Relaxed structures from a DFT study of a free-standing (111) film of 5 cation layers cut from monoclinic (P21/c) HfO2; with 1 × (O replaced by 2 Cl) on each face per 49 Å² cell

They can include metastable forms, forms that only their symmetry keeps from distorting, and reference structures, such as a clean host or a free molecule. Many lattices were held, and may come from another functional. Learned potentials proposed many of the starting structures, and made any amorphous part.

A film (4 Cl, 20 Hf and 38 O atoms), relaxed in r2SCAN+rVV10:
62
Lattice="7.2621 0 0 -3.1046 6.6914 0 0 0 29.6" pbc="T T F"
Cl 3.907 4.294 7.015
Cl -0.464 1.588 7.861
O -1.183 6.111 8.287
O 1.572 5.429 8.509
O 3.476 1.961 8.832
Hf 1.739 1.084 9.238
Hf 4.963 0.576 9.281
Hf 3.179 4.144 9.283
Hf -0.204 4.77 9.405
O 1.265 3.19 9.746
O 5.194 4.093 9.91
O 3.173 5.982 10.341
O 0.146 6.601 10.375
O 5.486 1.606 10.95
O 1.106 0.969 11.204
O 3.235 3.367 11.378
O -0.142 4.364 11.585
Hf 5.212 3.392 11.895
Hf 1.375 2.941 12.024
Hf 6.506 0.222 12.169
Hf -0.48 6.439 12.364
O -2.365 5.467 12.638
O 1.517 6.485 12.812
O -0.47 2.177 13.023
O 2.353 1.5 13.317
O 1.84 3.947 13.75
O 4.648 3.227 13.984
O -0.403 5.556 14.263
O 3.467 6.636 14.402
Hf 1.582 5.669 14.791
Hf -2.321 5.174 14.859
Hf 2.811 2.534 15.017
Hf 6.211 2.019 15.064
O 4.3 1.062 15.446
O 0.905 2.173 15.648
O 3.101 4.488 15.888
O -1.382 3.731 16.13
O -1.837 6.237 16.538
O 0.955 5.485 16.817
O 6.293 1.101 16.991
O 2.858 2.254 17.23
Hf 4.375 0.804 17.647
Hf 0.966 1.29 17.604
Hf -0.888 4.803 17.782
Hf 2.469 4.31 17.935
O 0.598 3.353 18.306
O 4.452 4.435 18.452
O 2.502 0.084 18.635
O 2.236 6.076 18.919
O 4.939 1.923 19.195
O 0.513 1.188 19.732
O 2.533 3.431 20.012
O -0.792 4.605 19.99
Hf 4.531 3.649 20.362
Hf 5.749 0.483 20.596
Hf 0.554 3.131 20.619
Hf -1.112 6.579 20.653
O 3.866 0.343 21.105
O 4.236 5.628 21.057
O 5.955 2.435 21.355
Cl 1.437 1.469 22.507
Cl 0.719 4.561 22.585
